First-principles data

amorphous InGaZnO4 with 6.9 OH per nm², In atom (in C10H14InO4; bonded to 4 O, and to 2 O of the surface) of the adsorbed product of the step O-H* + In(acac)3 → O-In(acac)2* + Hacac, coverage 0.86 per nm² by PBEsol ΔSCF on r2SCAN+rVV10 geometries (remark: its lab check passed, but had no case like this; one small patch, and a learned potential made the glass; the surface is metastable, as it has a lower form; its calibration, in a metal, may not carry over; the product may have lower forms) -> core-level In 3d5/2 binding energy (from the vacuum level of the adsorbate-free surface, calibrated to one measured line) 449.36 eV